| Crystal | Case | Theory | Remark | Shortest nonbonded distance from H of the adsorbed species to Ta of the substrate surface [Å] | Maximum change in C–F bond length upon adsorption [Å] | Maximum change in C–H bond length upon adsorption [Å] |
|---|---|---|---|---|---|---|
| CHF3 on NH-terminated θ-TaN(0001), a complete NH layer occupying the next N sites | not dissociated, surface concentration 1.12E14 cm-2 | r²SCAN+rVV10 | an idealized termination | 3.41 | 0.006 | 0.001 |